{"formula": "bare Rh(111)", "case": "surface Rh atom (bonded to 9 Rh, and to Cl of the adsorbate; level with the adsorbate-free surface's top heavy atom; one of 3 alike) beside reacted ClF3 (split into Cl (on Rh) and 3 × F (on Rh)), coverage 1.01 per nm²", "xc": "PBEsol ΔSCF on r2SCAN+rVV10 geometries", "remark": "its lab check passed, but had no case like this; other products may be lower", "Rh 3d5/2 core-level binding energy relative to E_F (calibrated against one experimental peak) [eV]": 306.86, "binding energy offset of the rhodium 3d5/2 photoemission peak from the substrate's own peak [eV]": -0.36}